First-principles data

According to DFT (r2SCAN), tetragonal Fe4H (I-42m) has a volume of 9.8 Å³/atom.
At the DFT-PBE level, TmNbO4 (C2/c) (remark: 4f levels left out) shows a calculated least direct gap of 3.79 eV.